Simulation summary

formula & space group & system & method & remark & result \\
\hline
Li2CdPbO4 & Imma & Imma order with 62% unlike pairs & PBEsol+D3(BJ) & - & average DOS within approximately ±0.4 eV of the Fermi level 0.391 states/eV per atom \\
Ta2TiSi3C6 & P3m1 & - & r²SCAN & doubtful: the average over energy may be far from the value at the Fermi level itself, and can even change the other way & average DOS within approximately ±0.4 eV of the Fermi level 0.290 states/eV per atom \\
Ir3Fe & Cmcm & under biaxial strain of +2% in the (001) plane & r²SCAN & - & average DOS within approximately ±0.4 eV of the Fermi level 0.867 states/eV per atom; maximum local spin moment 3.082 μ_B \\
Sc4AsTeSeS & P2/m & - & PBEsol & - & average DOS within approximately ±0.4 eV of the Fermi level 0.460 states/eV per atom \\
Co2PtSiGe & Amm2 & - & AM05 & - & average DOS within approximately ±0.4 eV of the Fermi level 0.840 states/eV per atom; maximum local spin moment 0.893 μ_B \\
ScICl & P1 & +1.5% (001) biaxial strain, out-of-plane dimension fixed & rev-vdW-DF2 & doubtful: the average over energy may be far from the value at the Fermi level itself, and can even change the other way & average DOS within approximately ±0.4 eV of the Fermi level 0.736 states/eV per atom \\
Ir3Pt9Al4 & Amm2 & - & LDA & - & average DOS within approximately ±0.4 eV of the Fermi level 0.659 states/eV per atom \\
Au4Co3IrTe8 & R-3m & - & PBEsol & - & average DOS within approximately ±0.4 eV of the Fermi level 0.405 states/eV per atom; polycrystalline shear modulus in the Voigt-Reuss-Hill approximation 19.80 GPa; modulus of elasticity (Hill average) 54.78 GPa; elastic constant C11 90.98 GPa; elastic constant C12 47.58 GPa; elastic constant C13 63.64 GPa \\
ZrMoSi & Pnma & - & r²SCAN & - & average DOS within approximately ±0.4 eV of the Fermi level 0.435 states/eV per atom \\
Nb2SSeTe2 & P3m1 & P3m1 site ordering, fraction of unlike pairs = 8% & HSE06+D3(BJ) & - & average DOS within approximately ±0.4 eV of the Fermi level 0.564 states/eV per atom \\
CoNi4Ru2Si4 & P3m1 & - & HSE06 & - & average DOS within approximately ±0.4 eV of the Fermi level 0.462 states/eV per atom \\
FeGaO4 & P21/c & - & PBEsol & not the ground state & average DOS within approximately ±0.4 eV of the Fermi level 0.357 states/eV per atom; spin polarization P close to the Fermi level -11.14 %; maximum local spin moment 2.075 μ_B \\
Co8Fe4AlSi3 & Pm-3m & under biaxial strain of +3% in the (001) plane & TASK & - & average DOS within approximately ±0.4 eV of the Fermi level 0.193 states/eV per atom; spin polarization P close to the Fermi level 56.59 %; maximum local spin moment 3.165 μ_B \\
MgNiAg4Si2S8 & Amm2 & - & r²SCAN & - & average DOS within approximately ±0.4 eV of the Fermi level 0.172 states/eV per atom; spin polarization P close to the Fermi level -39.98 %; maximum local spin moment 1.373 μ_B \\
AlInBi4Se8 & P2/m & uniaxial strain ∥ [100]: +2%, transverse dimensions constant & PBEsol & doubtful: it relaxed to a cell whose proportions differ from the given one's by over 8% & average DOS within approximately ±0.4 eV of the Fermi level 0.396 states/eV per atom; E_strain 2.615 meV atom⁻¹; σ (uniaxial, tension positive) 1.590 GPa \\
Fe2Co9Cu & P4/mmm & - & r²SCAN & - & average DOS within approximately ±0.4 eV of the Fermi level 0.751 states/eV per atom; spin polarization P close to the Fermi level -63.60 %; maximum local spin moment 2.869 μ_B \\
W3MoSe4Te4 & Pm & - & LDA+SOC & - & average DOS within approximately ±0.4 eV of the Fermi level 0.305 states/eV per atom \\
Nb3PtS8 & P-3m1 & - & rev-vdW-DF2 & - & average DOS within approximately ±0.4 eV of the Fermi level 0.437 states/eV per atom \\
Ta4ReWTiMn & Pmm2 & - & PBEsol & - & average DOS within approximately ±0.4 eV of the Fermi level 0.731 states/eV per atom \\
Mg3MoN3 & Cmcm & under biaxial strain of +1.6% in the (001) plane & HSE06 & - & average DOS within approximately ±0.4 eV of the Fermi level 0.081 states/eV per atom \\
Zn3SnPb2As3Sb3 & Cm & - & PBEsol & - & average DOS within approximately ±0.4 eV of the Fermi level 0.151 states/eV per atom; polycrystalline shear modulus in the Voigt-Reuss-Hill approximation 19.75 GPa; modulus of elasticity (Hill average) 51.93 GPa; Voigt-Reuss-Hill Poisson ratio ν_VRH 0.315; longitudinal acoustic velocity (polycrystalline average) 3.373 km s⁻¹; shear sound speed (polycrystalline) 1.754 km s⁻¹ \\
Ti5Ru6 & Immm & +2% (100) biaxial strain, out-of-plane dimension fixed & PBEsol & - & average DOS within approximately ±0.4 eV of the Fermi level 0.733 states/eV per atom; E_strain 15.22 meV atom⁻¹; mean in-plane stress σ∥ (positive = tensile) 8.547 GPa \\
FeCoNi6B4 & Amm2 & pressurized to 12 GPa & r²SCAN & - & average DOS within approximately ±0.4 eV of the Fermi level 0.634 states/eV per atom; spin polarization P close to the Fermi level -30.15 %; maximum local spin moment 2.557 μ_B \\
CoCu4Al7 & Cmm2 & pressurized to 16 GPa & LDA & - & average DOS within approximately ±0.4 eV of the Fermi level 0.363 states/eV per atom \\